DFT results

Calculations on Mg14AlSb (space group P-6m2) with r²SCAN yield a net magnetization of 0.00 μ_B/atom. Calculations on BiZr2O2 (space group I4/mmm, #139) with r2SCAN+rVV10 yield a G-modulus of 74 GPa and a Young's modulus (Y) of 191 GPa.